Calculated properties

WC-type niobium(III) nitride, (11-20) surface plane, 13.2 Å thick layer
functional: LDA
density of states within about 0.2 eV of the Fermi energy: 0.376 states/eV per atom

L21 Co2CrSi, (110) surface plane, 3.9 Å thick layer
functional: optB88-vdW
density of states within about 0.2 eV of the Fermi energy: 1.183 states/eV per atom
spin polarization near the Fermi level: 45.15 %
maximum local spin moment: 2.373 μB

platinum nickel silicide PtNiSi2 (space group Pmn2_1), (100) surface plane, 10.5 Å thick layer
functional: GGA-PBEsol
density of states within about 0.2 eV of the Fermi energy: 0.354 states/eV per atom

WGeSi (space group P4/mmm)
functional: WC
density of states within about 0.2 eV of the Fermi energy: 0.186 states/eV per atom

tantalum niobium nitride TaNbN (space group P3m1)
functional: GGA-PBEsol
density of states within about 0.2 eV of the Fermi energy: 0.375 states/eV per atom
mean Fermi velocity ⟨v_F⟩: 6.503 10⁵ m/s
G_H: 128.7 GPa
VRH Young's modulus: 333.0 GPa
elastic stiffness constant C11: 459.9 GPa
elastic stiffness constant C12: 129.1 GPa

NbSe2 (space group P63/mmc), sheet, 4 layers
functional: GGA-PBEsol
density of states within about 0.2 eV of the Fermi energy: 0.899 states/eV per atom

Ta (space group Im-3m), (110) surface, 7.0 Å film
functional: LDA
density of states within about 0.2 eV of the Fermi energy: 1.307 states/eV per atom

intermetallic MoMn (space group Cmmm), (100) surface plane, 6.2 Å thick layer
functional: GGA-PBE
density of states within about 0.2 eV of the Fermi energy: 1.266 states/eV per atom
spin polarization near the Fermi level: -18.93 %
maximum local spin moment: 3.609 μB

CaZrGa2Pb2 (space group Amm2)
functional: GGA-PBE
density of states within about 0.2 eV of the Fermi energy: 0.552 states/eV per atom

palladium nickel germanide PdNiGe2 (space group Pmn2_1), (100) surface plane, 3.6 Å thick layer
functional: GGA-PBE
density of states within about 0.2 eV of the Fermi energy: 0.579 states/eV per atom

CaCdZn (space group Ima2), (010) surface, 8.0 Å film
functional: GGA-PBE
density of states within about 0.2 eV of the Fermi energy: 0.725 states/eV per atom

intermetallic CdPb (space group R-3m), (11-20) surface plane, 6.8 Å thick layer
functional: GGA-PBEsol
density of states within about 0.2 eV of the Fermi energy: 0.454 states/eV per atom